{"compound": "monoclinic CuAl₆", "space_group": "C2/m", "method": "DFT (PBE)", "shortest distance between two atoms [Å]": 2.754}
{"compound": "NbWSi4", "space_group": "P21/m", "method": "DFT (PBEsol)", "shortest distance between two atoms [Å]": 2.623}
{"compound": "monoclinic Mg₂Sn₃O₈", "space_group": "C2/m", "method": "DFT (PBEsol)", "shortest distance between two atoms [Å]": 1.988}
{"compound": "RuNi3N", "space_group": "C2/m", "method": "DFT (PBE)", "shortest distance between two atoms [Å]": 1.857}
{"compound": "monoclinic Ta₂NbC₃", "space_group": "C2/m", "method": "DFT (PBEsol)", "shortest distance between two atoms [Å]": 2.205}
{"compound": "monoclinic TaNbP₂", "space_group": "Pc", "method": "r2SCAN meta-GGA", "shortest distance between two atoms [Å]": 2.531}
{"compound": "monoclinic Ru₂GeSi", "space_group": "P2₁", "method": "DFT (PBEsol)", "shortest distance between two atoms [Å]": 2.400}
{"compound": "t-tellurium(101̄1)", "system": "t_film = 5.3 Å", "method": "DFT (PBEsol)", "remark": "doubtful", "shortest distance between two atoms [Å]": 2.600}
{"compound": "monoclinic Ga₂AsN", "space_group": "Cm", "method": "DFT (PBEsol)", "shortest distance between two atoms [Å]": 1.932}
{"compound": "monoclinic CoPdSi₂", "space_group": "P2₁", "method": "DFT (PBEsol)", "shortest distance between two atoms [Å]": 2.342}
{"compound": "monoclinic Ti₅Nb", "space_group": "Cm", "method": "DFT (PBE)", "shortest distance between two atoms [Å]": 2.729}
{"compound": "monoclinic Ba₃Zn₂As₄", "space_group": "C2/m", "method": "DFT (PBE)", "shortest distance between two atoms [Å]": 2.512}
{"compound": "monoclinic Nb₂W₅", "space_group": "C2/m", "method": "DFT (PBEsol)", "shortest distance between two atoms [Å]": 2.741}
{"compound": "monoclinic GeSiO₄", "space_group": "P2₁", "method": "DFT (PBEsol)", "shortest distance between two atoms [Å]": 1.620}
{"compound": "monoclinic Ba₂LaNbO₆", "space_group": "C2/m", "method": "DFT (PBEsol)", "shortest distance between two atoms [Å]": 2.000}
{"compound": "monoclinic lanthanum yttrium oxide", "space_group": "C2/m", "method": "DFT (PBEsol)", "shortest distance between two atoms [Å]": 2.158}
{"compound": "monoclinic InScO₃", "space_group": "C2/m", "method": "DFT (PBE)", "shortest distance between two atoms [Å]": 2.006}
{"compound": "monoclinic Ge₄S₃Se₅", "space_group": "C2", "method": "DFT (PBE)", "shortest distance between two atoms [Å]": 2.265}
{"compound": "rhombohedral ferric oxide(0001)", "space_group": "R3̄c", "system": "t_film = 8.9 Å", "method": "DFT (PBE)", "remark": "doubtful", "shortest distance between two atoms [Å]": 1.829}
{"compound": "monoclinic Bi₂Sb₂Se₃Te₃", "space_group": "Cm", "method": "DFT (PBE)", "shortest distance between two atoms [Å]": 2.826}
{"compound": "monoclinic TaPO", "space_group": "P2₁/c", "method": "DFT (PBE)", "shortest distance between two atoms [Å]": 2.002}
{"compound": "monoclinic SnGeSb₂Te₅", "space_group": "Cm", "method": "DFT (PBE)", "shortest distance between two atoms [Å]": 2.819}
{"compound": "monoclinic Ta₅Nb", "space_group": "P2/m", "method": "DFT (PBEsol)", "shortest distance between two atoms [Å]": 2.829}
{"compound": "monoclinic TiVGe₂Si₂", "space_group": "C2", "method": "DFT (PBEsol)", "shortest distance between two atoms [Å]": 2.515}
{"compound": "monoclinic In₄AlAs₅", "space_group": "Cm", "method": "DFT (PBE)", "shortest distance between two atoms [Å]": 2.489}
{"compound": "monoclinic CaMgC₂N₄", "space_group": "C2/m", "method": "DFT (PBEsol)", "shortest distance between two atoms [Å]": 1.232}
{"compound": "monoclinic CoCu", "space_group": "C2/m", "method": "DFT (PBE)", "shortest distance between two atoms [Å]": 2.427}
{"compound": "monoclinic Cs₄RbF₅", "space_group": "C2/m", "method": "DFT (PBE)", "shortest distance between two atoms [Å]": 2.936}
{"compound": "monoclinic KSbSe₂", "space_group": "P2/c", "method": "DFT (PBE)", "shortest distance between two atoms [Å]": 2.605}
{"compound": "monoclinic indium germanate", "method": "DFT (PBEsol)", "shortest distance between two atoms [Å]": 1.736}
{"compound": "HfTiO4", "space_group": "P2/c", "method": "DFT (PBE)", "shortest distance between two atoms [Å]": 1.928}
{"compound": "monoclinic Hf₄ZnSn", "space_group": "C2/m", "method": "DFT (PBEsol)", "shortest distance between two atoms [Å]": 2.872}